Calculated properties

We ran DFT-PBE on CuTa [#221] (remark: doubtful) and found that its density of states within about 0.2 eV of the Fermi level is 0.458 states/eV per atom.
We ran r2SCAN+rVV10 on α-bismuth (at 1.5 GPa) (remark: doubtful) and found that its density of states within about 0.2 eV of the Fermi level is 0.050 states/eV per atom.
When NiPdPtFe [#47] is calculated with DFT-PBEsol, the density of states within about 0.2 eV of the Fermi level is 0.887 states/eV per atom, the mean Fermi velocity is 3.112 10⁵ m/s, the spin polarisation near the Fermi level is -54.57 % and the largest spin moment on one atom is 3.120 μB.
We ran DFT-PBEsol on BiGaFe6 [#187] (magnetic ordering: ferromagnetic) and found that its density of states within about 0.2 eV of the Fermi level is 0.685 states/eV per atom, its spin polarisation near the Fermi level is -3.89 % and its largest spin moment on one atom is 2.261 μB.
We ran DFT-PBEsol on Cd3SnO4 [#156] and found that its density of states within about 0.2 eV of the Fermi level is 0.155 states/eV per atom.
We ran DFT-PBEsol on Ni2PdPtGe4 [#6] (under biaxial strain of +1% in the (001) plane) and found that its density of states within about 0.2 eV of the Fermi level is 0.277 states/eV per atom, its energy relative to the unstrained cell is 1.862 meV/atom and its mean in-plane stress, positive in tension is 2.139 GPa.
We ran DFT-PBE on fcc Ir [Fm-3m] and found that its density of states within about 0.2 eV of the Fermi level is 0.902 states/eV per atom and its mean Fermi velocity is 7.971 10⁵ m/s.
When SnCd2Te3 [I4/mmm] is calculated with DFT-PBEsol, the density of states within about 0.2 eV of the Fermi level is 0.279 states/eV per atom.
We ran rSCAN on Fe3Mn [#123] and found that its density of states within about 0.2 eV of the Fermi level is 0.636 states/eV per atom, its mean Fermi velocity is 3.450 10⁵ m/s, its spin polarisation near the Fermi level is 37.71 % and its largest spin moment on one atom is 2.473 μB.
We ran optB88-vdW on NbMg2Te2 [#194] (same cell size and shape as Mg2SbTe2) (remark: doubtful) and found that its density of states within about 0.2 eV of the Fermi level is 1.740 states/eV per atom.
We ran rev-vdW-DF2 on GeS (germanium monosulfide) [#186] and found that its density of states within about 0.2 eV of the Fermi level is 0.071 states/eV per atom.
We ran DFT (r2SCAN) on VHf2 [#164] (at 1 GPa) and found that its density of states within about 0.2 eV of the Fermi level is 0.878 states/eV per atom.
When rock-salt HfC [Fm-3m] (+0.5% biaxial strain in the (001) plane) is calculated with DFT-PBE, the density of states within about 0.2 eV of the Fermi level is 0.137 states/eV per atom, the energy relative to the unstrained cell is 1.088 meV/atom and the mean in-plane stress, positive in tension is 2.743 GPa.
When ZrSSe [#160] is calculated with PBE+D3(BJ), the density of states within about 0.2 eV of the Fermi level is 0.178 states/eV per atom and the mean Fermi velocity is 1.875 10⁵ m/s.
We ran PBEsol+D3 on Bi3Ga2In [#156] and found that its density of states within about 0.2 eV of the Fermi level is 0.112 states/eV per atom.
When MoHfS4 [P-6m2] is calculated with DFT (LDA) (remark: doubtful), the density of states within about 0.2 eV of the Fermi level is 0.146 states/eV per atom.
We ran r2SCAN+rVV10 on Ir2Cu [I4/mmm] and found that its density of states within about 0.2 eV of the Fermi level is 0.923 states/eV per atom and its mean Fermi velocity is 3.782 10⁵ m/s.
We ran rVV10 on InGa3N3Sb [P3m1] (-2.4% biaxial strain in the (0001) plane) and found that its density of states within about 0.2 eV of the Fermi level is 0.129 states/eV per atom, its energy relative to the unstrained cell is 17.63 meV/atom and its mean in-plane stress, positive in tension is -7.311 GPa.
We ran DFT-PBEsol on RhTe2 (rhodium ditelluride) [#58] (-0.5% [010] uniaxial strain) (remark: doubtful: the average over energy may be far from the value at the Fermi level itself, and can even change the other way) and found that its density of states within about 0.2 eV of the Fermi level is 0.721 states/eV per atom.
We ran DFT-PBE on NiCoCaP2 [#119] (same cell size and shape as CaCoNiAs2) and found that its density of states within about 0.2 eV of the Fermi level is 0.836 states/eV per atom.
When In (indium) [#229] (+2% [111] uniaxial strain) is calculated with DFT-PBE, the density of states within about 0.2 eV of the Fermi level is 0.469 states/eV per atom, the mean Fermi velocity is 14.53 10⁵ m/s, the energy relative to the unstrained cell is 0.458 meV/atom and the uniaxial stress, positive in tension is 0.057 GPa.
We ran DFT-PBE on rock-salt zinc telluride and found that its density of states within about 0.2 eV of the Fermi level is 0.512 states/eV per atom and its mean Fermi velocity is 6.116 10⁵ m/s.
We ran SCAN on SnInNi2 [#225] (+2% biaxial strain parallel to (001), zero out-of-plane strain) and found that its density of states within about 0.2 eV of the Fermi level is 0.333 states/eV per atom and its mean Fermi velocity is 7.917 10⁵ m/s.
We ran DFT-PBE on Sn2Ba2Se3Te3 [#8] and found that its density of states within about 0.2 eV of the Fermi level is 0.130 states/eV per atom.
When WZr4C5 [#166] (under biaxial strain of +2% in the (0001) plane) is calculated with LAK, the density of states within about 0.2 eV of the Fermi level is 0.206 states/eV per atom.
We ran DFT-PBE on HfZrC2 [R-3m] (+2% biaxial strain in the (0001) plane) and found that its density of states within about 0.2 eV of the Fermi level is 0.144 states/eV per atom, its energy relative to the unstrained cell is 15.81 meV/atom and its mean in-plane stress, positive in tension is 9.701 GPa.
We ran DFT (r2SCAN) on ThIrIn [P-62m] and found that its density of states within about 0.2 eV of the Fermi level is 0.638 states/eV per atom.
We ran DFT (r2SCAN) on Ni2Ge (dinickel germanide) [#194] and found that its density of states within about 0.2 eV of the Fermi level is 0.608 states/eV per atom.
We ran DFT-PBEsol on Ag3Li2 [#139] (+2.4% biaxial strain parallel to (001), zero out-of-plane strain) (remark: doubtful: the k-mesh, or the interpolation on it, may be too coarse) and found that its density of states within about 0.2 eV of the Fermi level is 0.286 states/eV per atom.
When W3V [#65] (under biaxial strain of -0.5% in the (001) plane) is calculated with WC, the density of states within about 0.2 eV of the Fermi level is 0.468 states/eV per atom.
We ran DFT-PBE on Nb3ZrHfN5 [#44] and found that its density of states within about 0.2 eV of the Fermi level is 0.400 states/eV per atom.
We ran PW91 on Al2FeRu [#123] (at 6 GPa) and found that its density of states within about 0.2 eV of the Fermi level is 0.907 states/eV per atom, its mean Fermi velocity is 3.612 10⁵ m/s, its spin polarisation near the Fermi level is -45.47 % and its largest spin moment on one atom is 0.772 μB.